Computed values

With RPBE, we obtain for ZnO (P63mc) (wurtzite structure, in shear on (10-10) along [0001], other stresses relaxed) (remark: past the first instability in r2SCAN) a true (Cauchy) shear stress when sheared by 31.5% of 11.0 GPa and a true (Cauchy) shear stress when sheared by 35% of 11.3 GPa.
Calculations on an ordered substitutional alloy with Ga occupying 1/4 of the In sites in InP (indium monophosphide) (F-43m, #216) (neutral In3GaP4 cell of symmetry P-43m, in shear on (111) along [11-2], other stresses relaxed) with r2SCAN yield a true (Cauchy) shear stress when sheared by 1.4% of 0.43 GPa, a true (Cauchy) shear stress when sheared by 3.5% of 1.01 GPa, a true (Cauchy) shear stress when sheared by 7% of 1.90 GPa, a true (Cauchy) shear stress when sheared by 10.5% of 2.68 GPa, a true (Cauchy) shear stress when sheared by 14% of 3.31 GPa and a true (Cauchy) shear stress when sheared by 17.5% of 3.84 GPa.
Calculations on AlN (P63mc) (wurtzite structure, in shear on (10-10) along [-12-10], other stresses relaxed) with r2SCAN yield a true (Cauchy) shear stress when sheared by 21% of 19.8 GPa, a true (Cauchy) shear stress when sheared by 22.8% of 19.9 GPa, a true (Cauchy) shear stress when sheared by 24.5% of 19.8 GPa, a true (Cauchy) shear stress when sheared by 26.2% of 19.2 GPa and a true (Cauchy) shear stress when sheared by 28% of 18.1 GPa.
Calculations on GaN (gallium mononitride) (P63mc, #186) (wurtzite structure, under a constant hydrostatic pressure of 8 GPa, in shear on (0001) along [1-100], other stresses relaxed, stress and strain counted from the hydrostatic state) with RPBE yield a true (Cauchy) shear stress when sheared by 21% of 15.2 GPa, a true (Cauchy) shear stress when sheared by 24.5% of 16.7 GPa, a true (Cauchy) shear stress when sheared by 28% of 17.8 GPa, a true (Cauchy) shear stress when sheared by 31.5% of 18.4 GPa and a true (Cauchy) shear stress when sheared by 35% of 18.4 GPa.
With r2SCAN+rVV10, we obtain for C (carbon) (P63/mmc, #194) (graphitic structure, in shear on (0001) along [2-1-10], other stresses relaxed) (remark: so low a stress is rough, and there may be a later peak) a true (Cauchy) shear stress when sheared by 1.4% of 0.06 GPa, a true (Cauchy) shear stress when sheared by 3.5% of 0.15 GPa, a true (Cauchy) shear stress when sheared by 7% of 0.25 GPa, a true (Cauchy) shear stress when sheared by 8.8% of 0.28 GPa, a true (Cauchy) shear stress when sheared by 10.1% of 0.29 GPa and a true (Cauchy) shear stress when sheared by 10.5% of 0.29 GPa.
Calculations on SiO2 (silicon(IV) oxide) (P3121, #152) (α-quartz structure, in shear on (0001) along [-12-10], other stresses relaxed) with PBEsol (remark: the structure may change to another form before the highest stress; the indices depend on the axes' setting, which may be turned 180° about c from the usual one; past the first instability in r2SCAN) yield a true (Cauchy) shear stress when sheared by 24.5% of 11.6 GPa, a true (Cauchy) shear stress when sheared by 25.4% of 11.4 GPa, a true (Cauchy) shear stress when sheared by 26.2% of 10.9 GPa and a true (Cauchy) shear stress when sheared by 28% of 9.92 GPa.
With PBEsol, we obtain for MoSi2 (moly disilicide) (I4/mmm, #139) (C11b structure, in shear on (110) along [1-11], other stresses relaxed) a true (Cauchy) shear stress when sheared by 21% of 28.6 GPa, a true (Cauchy) shear stress when sheared by 24.5% of 29.6 GPa, a true (Cauchy) shear stress when sheared by 28% of 29.1 GPa and a true (Cauchy) shear stress when sheared by 31.5% of 26.9 GPa.
Calculations on NbN (niobium(III) nitride) (Fm-3m, #225) (in shear on (001) along [110], other stresses relaxed) with PBEsol (remark: in r2SCAN the structure is unstable, or nearly so, even before it's strained) yield a true (Cauchy) shear stress when sheared by 1.4% of 0.98 GPa, a true (Cauchy) shear stress when sheared by 3.5% of 2.66 GPa, a true (Cauchy) shear stress when sheared by 7% of 6.02 GPa, a true (Cauchy) shear stress when sheared by 10.5% of 8.77 GPa, a true (Cauchy) shear stress when sheared by 14% of 10.9 GPa and a true (Cauchy) shear stress when sheared by 15.8% of 11.2 GPa.
Calculations on Ge (Fd-3m) (in shear on (001) along [100], other stresses relaxed) with r2SCAN yield a true (Cauchy) shear stress when sheared by 21% of 10.5 GPa, a true (Cauchy) shear stress when sheared by 23.6% of 10.8 GPa, a true (Cauchy) shear stress when sheared by 24.5% of 10.7 GPa, a true (Cauchy) shear stress when sheared by 26.2% of 10.5 GPa and a true (Cauchy) shear stress when sheared by 28% of 9.93 GPa.
Calculations on an ordered substitutional alloy with In occupying 1/16 of the Si sites in Si (elemental silicon) (Fd-3m, #227) (neutral Si15In cell of symmetry F-43m, in shear on (111) along [11-2], other stresses relaxed) with RPBE yield a true (Cauchy) shear stress when sheared by 21% of 5.69 GPa, a true (Cauchy) shear stress when sheared by 24.5% of 5.98 GPa, a true (Cauchy) shear stress when sheared by 28% of 6.21 GPa, a true (Cauchy) shear stress when sheared by 31.5% of 6.19 GPa and a true (Cauchy) shear stress when sheared by 35% of 5.91 GPa.
Calculations on an ordered alloy with C on 1 of 8 Ga sites in GaAs (F-43m) (neutral Ga7CAs8 cell of symmetry F-43m, in shear on (111) along [11-2], other stresses relaxed) with r2SCAN yield a true (Cauchy) shear stress when sheared by 21% of 4.88 GPa, a true (Cauchy) shear stress when sheared by 24.5% of 5.17 GPa, a true (Cauchy) shear stress when sheared by 28% of 5.29 GPa, a true (Cauchy) shear stress when sheared by 31.5% of 5.26 GPa and a true (Cauchy) shear stress when sheared by 35% of 4.94 GPa.
Calculations on HfO2 (hafnium dioxide) (P21/c, #14) (baddeleyite structure, axes a < b < c, β = 100°, in shear on (101) along [010], other stresses relaxed) with r2SCAN yield a true (Cauchy) shear stress when sheared by 16.5% of 12.8 GPa and a true (Cauchy) shear stress when sheared by 17.5% of 12.6 GPa.
With r2SCAN, we obtain for MgO (magnesium monoxide) (Fm-3m, #225) (in shear on (110) along [1-10], other stresses relaxed) (remark: past the first instability in r2SCAN) a true (Cauchy) shear stress when sheared by 17.5% of 14.5 GPa, a true (Cauchy) shear stress when sheared by 21% of 15.5 GPa, a true (Cauchy) shear stress when sheared by 24.5% of 15.9 GPa, a true (Cauchy) shear stress when sheared by 28% of 16.0 GPa and a true (Cauchy) shear stress when sheared by 31.5% of 15.5 GPa.
With RPBE, we obtain for SiC (carborundum) (P63mc, #186) (4H polytype, in shear on (10-10) along [-12-10], other stresses relaxed) a true (Cauchy) shear stress when sheared by 21% of 31.2 GPa, a true (Cauchy) shear stress when sheared by 24.5% of 33.0 GPa, a true (Cauchy) shear stress when sheared by 28% of 33.8 GPa, a true (Cauchy) shear stress when sheared by 31.5% of 33.4 GPa and a true (Cauchy) shear stress when sheared by 35% of 31.7 GPa.
Calculations on TaN (tantalum(III) nitride) (P-6m2, #187) (WC-type structure, in shear on (10-11) along [-12-10], other stresses relaxed) with RPBE yield a true (Cauchy) shear stress when sheared by 19.2% of 26.6 GPa and a true (Cauchy) shear stress when sheared by 21% of 25.3 GPa.
Calculations on CoSi2 (cobalt disilicide) (Fm-3m, #225) (fluorite-type structure, in shear on (001) along [100], other stresses relaxed) with PBEsol yield a true (Cauchy) shear stress when sheared by 1.4% of 1.34 GPa, a true (Cauchy) shear stress when sheared by 3.5% of 3.19 GPa and a true (Cauchy) shear stress when sheared by 7% of 5.48 GPa.